Simulation summary

compound	case	method	remark	result
bare C54-TiSi2(001)	C atom (in C6MoO5; bonded to Mo, and to 2 Si and 2 Ti of the surface) of reacted Mo(CO)6 (split into C6MoO5 (on Si and Ti) and O (on Si and Ti)), coverage 0.64 per nm²	r²SCAN+rVV10	the thin slab distorts; the surface is metastable, as it has a lower form; other products may be lower	r(C-Mo) 2.28 Å; shortest adsorbate–surface C–Si distance 1.82 Å; d_max(C–Si_surf) 1.83 Å; shortest adsorbate–surface C–Ti distance 2.23 Å; d_max(C–Ti_surf) 2.51 Å; z − z(top heavy atom of the adsorbate-free surface) 0.8 Å
a single Au adatom on monolayer h-BN under 3% of biaxial tension	-	transition-state theory on PBEsol	the same calculation in r2SCAN+rVV10 missed its lab check on barriers; the prefactor is assumed, and may be tenfold off; only a scale, as the barrier is under 3 kT	per-path rate constant for hopping in the lowest-barrier direction at 25 °C 1.3e+12 s⁻¹; per-path rate constant for hopping in the lowest-barrier direction at 100 °C 2.2e+12 s⁻¹; per-path rate constant for hopping in the lowest-barrier direction at 250 °C 4.4e+12 s⁻¹; per-path rate constant for hopping in the lowest-barrier direction at 400 °C 6.9e+12 s⁻¹
reaction Al(CH3CH(CH2)CH3)(dmap)* → Al(dmap)* + CH3CH(CH2)CH3* on Al/Cu-terminated θ-CuAl2(101)	dmap: 1-dimethylamino-2-propoxide	optB88-vdW//rev-vdW-DF2	the same calculation in rev-vdW-DF2 missed its lab check	transition-state energy relative to the adsorbed reactant 0.97 eV
α-GaN	vacant N lattice site, charge +1	HSE06 (partly with r²SCAN force constants) + T-matrix	not checked against measurements; the defect's scattering is probably a little low; a charged defect's resonance can depend on the cell's size; a lower structure may have been missed; this charge state may not be the stable one	lowest phonon resonance frequency (sharp or broad resonance) in the scattering phase shifts 2.5 THz